crystal, symmetry, functional, result
CaFe2Ti2(PO4)6, "R3, no. 146", r2SCAN+U, mean atoms-in-molecules (AIM) basin volume for Ca 13.0 Å3; mean atoms-in-molecules (AIM) basin volume for Fe 7.0 Å3; mean atoms-in-molecules (AIM) basin volume for Ti 6.7 Å3; mean atoms-in-molecules (AIM) basin volume for P 2.8 Å3; mean atoms-in-molecules (AIM) basin volume for O 15.4 Å3
SrFeGe, "P4/nmm, no. 129", r2SCAN meta-GGA, mean atoms-in-molecules (AIM) basin volume for Sr 21.1 Å3; mean atoms-in-molecules (AIM) basin volume for Fe 15.3 Å3; mean atoms-in-molecules (AIM) basin volume for Ge 31.8 Å3
VSb2, "C2/m, no. 12", r2SCAN meta-GGA, mean atoms-in-molecules (AIM) basin volume for V 11.8 Å3; mean atoms-in-molecules (AIM) basin volume for Sb 25.6 Å3
La5NiGe3, "P63/mcm, no. 193", r2SCAN meta-GGA, mean atoms-in-molecules (AIM) basin volume for La 24.9 Å3; mean atoms-in-molecules (AIM) basin volume for Ni 22.8 Å3; mean atoms-in-molecules (AIM) basin volume for Ge 35.6 Å3
RaGa2, "P6/mmm, no. 191", r2SCAN meta-GGA, mean atoms-in-molecules (AIM) basin volume for Ra 34.3 Å3; mean atoms-in-molecules (AIM) basin volume for Ga 28.7 Å3
Rb3KAu2As2, Pm, r2SCAN+rVV10, mean atoms-in-molecules (AIM) basin volume for Rb 28.5 Å3; mean atoms-in-molecules (AIM) basin volume for K 23.2 Å3; mean atoms-in-molecules (AIM) basin volume for Au 32.6 Å3; mean atoms-in-molecules (AIM) basin volume for As 37.1 Å3
Ba2Sr2Bi2O, "I4/mmm, no. 139", r2SCAN+rVV10, mean atoms-in-molecules (AIM) basin volume for Ba 31.1 Å3; mean atoms-in-molecules (AIM) basin volume for Sr 19.6 Å3; mean atoms-in-molecules (AIM) basin volume for Bi 58.2 Å3; mean atoms-in-molecules (AIM) basin volume for O 18.0 Å3
NbFeB3, "Cmcm, no. 63", r2SCAN meta-GGA, mean atoms-in-molecules (AIM) basin volume for Nb 10.9 Å3; mean atoms-in-molecules (AIM) basin volume for Fe 9.5 Å3; mean atoms-in-molecules (AIM) basin volume for B 7.9 Å3
Fe4Al2C, "I41/amd, no. 141", r2SCAN meta-GGA, mean atoms-in-molecules (AIM) basin volume for Fe 13.6 Å3; mean atoms-in-molecules (AIM) basin volume for Al 8.0 Å3; mean atoms-in-molecules (AIM) basin volume for C 8.8 Å3
YIr2Al9, "I41/amd, no. 141", r2SCAN meta-GGA, mean atoms-in-molecules (AIM) basin volume for Y 17.0 Å3; mean atoms-in-molecules (AIM) basin volume for Ir 39.7 Å3; mean atoms-in-molecules (AIM) basin volume for Al 11.1 Å3
MgHfPt6, "P4/mmm, no. 123", r2SCAN meta-GGA, mean atoms-in-molecules (AIM) basin volume for Mg 5.0 Å3; mean atoms-in-molecules (AIM) basin volume for Hf 11.1 Å3; mean atoms-in-molecules (AIM) basin volume for Pt 18.1 Å3
Sn4SbTe3, "I4/mmm, no. 139", r2SCAN+rVV10, mean atoms-in-molecules (AIM) basin volume for Sn 25.6 Å3; mean atoms-in-molecules (AIM) basin volume for Sb 34.0 Å3; mean atoms-in-molecules (AIM) basin volume for Te 36.2 Å3
Sr3Ga4O9, "P-1, no. 2", r2SCAN meta-GGA, mean atoms-in-molecules (AIM) basin volume for Sr 18.2 Å3; mean atoms-in-molecules (AIM) basin volume for Ga 9.0 Å3; mean atoms-in-molecules (AIM) basin volume for O 16.8 Å3
TlFeHfS3, "Cmcm, no. 63", r2SCAN meta-GGA, mean atoms-in-molecules (AIM) basin volume for Tl 28.3 Å3; mean atoms-in-molecules (AIM) basin volume for Fe 12.1 Å3; mean atoms-in-molecules (AIM) basin volume for Hf 12.5 Å3; mean atoms-in-molecules (AIM) basin volume for S 25.5 Å3
Mn23FeO32, P-1, r2SCAN+U, mean atoms-in-molecules (AIM) basin volume for Mn 9.4 Å3; mean atoms-in-molecules (AIM) basin volume for Fe 7.7 Å3; mean atoms-in-molecules (AIM) basin volume for O 12.8 Å3
Cu2IrGa, "F-43m, no. 216", r2SCAN meta-GGA, mean atoms-in-molecules (AIM) basin volume for Cu 10.8 Å3; mean atoms-in-molecules (AIM) basin volume for Ir 18.8 Å3; mean atoms-in-molecules (AIM) basin volume for Ga 11.0 Å3
Y4Ge3, "I-43d, no. 220", r2SCAN meta-GGA, mean atoms-in-molecules (AIM) basin volume for Y 17.1 Å3; mean atoms-in-molecules (AIM) basin volume for Ge 34.9 Å3
Cs2CdSnO4, "I-4, no. 82", r2SCAN meta-GGA, mean atoms-in-molecules (AIM) basin volume for Cs 33.1 Å3; mean atoms-in-molecules (AIM) basin volume for Cd 18.1 Å3; mean atoms-in-molecules (AIM) basin volume for Sn 14.0 Å3; mean atoms-in-molecules (AIM) basin volume for O 17.8 Å3
C8H10Br2Cl4N6O2Pd, "P-1, no. 2", r2SCAN+rVV10, mean atoms-in-molecules (AIM) basin volume for Cl 29.6 Å3
Nb14WGa, "P4/mmm, no. 123", r2SCAN meta-GGA, mean atoms-in-molecules (AIM) basin volume for Nb 17.4 Å3; mean atoms-in-molecules (AIM) basin volume for W 20.8 Å3; mean atoms-in-molecules (AIM) basin volume for Ga 18.8 Å3
EuHfSi2O7, C2, r2SCAN meta-GGA, mean atoms-in-molecules (AIM) basin volume for Eu 18.0 Å3; mean atoms-in-molecules (AIM) basin volume for Hf 10.3 Å3; mean atoms-in-molecules (AIM) basin volume for Si 2.8 Å3; mean atoms-in-molecules (AIM) basin volume for O 15.2 Å3
ScNi2B2, C2/c, r2SCAN meta-GGA, mean atoms-in-molecules (AIM) basin volume for Sc 10.5 Å3; mean atoms-in-molecules (AIM) basin volume for Ni 12.9 Å3; mean atoms-in-molecules (AIM) basin volume for B 9.3 Å3
MnFe2, C2/m, r2SCAN meta-GGA, mean atoms-in-molecules (AIM) basin volume for Mn 11.9 Å3; mean atoms-in-molecules (AIM) basin volume for Fe 12.5 Å3
ScCo2Sn, "P63/mmc, no. 194", r2SCAN meta-GGA, mean atoms-in-molecules (AIM) basin volume for Sc 10.8 Å3; mean atoms-in-molecules (AIM) basin volume for Co 15.2 Å3; mean atoms-in-molecules (AIM) basin volume for Sn 21.5 Å3